Calculated properties

| crystal | space group | method | DD-r2SCANH minimum direct gap minus fundamental gap [eV] |
|---|---|---|---|
| rubidium niobate (RbNbO3) | R3m | DD-r²SCANH with spin-orbit coupling | 0.80 |